Calculated properties

CaMgS2, slab cut parallel to the (001) plane, around 8 Å in thickness, indices relative to the ordered structure's axes, outermost Mg exchanged for Mn; GGA-PBEsol; magnetization M 0.83 μB per atom